Hydrogen in an interstitial position (H<sub>i</sub>) in SbSc<sub>3</sub>Te<sub>2</sub> in Immm was studied in r2SCAN+rVV10, where its binding energy of one added H atom equals -0.34 eV, its volume that one added H atom takes up equals 6.4 Å³ and its change of the cell's net moment with one H atom added equals 0.00 μB.